Ti₆O [No. 162], structure optimized with r2SCAN by hybrid DFT (HSE06) -> ballistic conductance per unit area across the (0001) plane 0.486 ×10¹⁵ S/m², ballistic conductance per unit area across the (101̄0) plane 0.302 ×10¹⁵ S/m², ballistic conductance per unit area across the (112̄0) plane 0.304 ×10¹⁵ S/m², ballistic conductance per unit area across the (101̄1) plane 0.441 ×10¹⁵ S/m²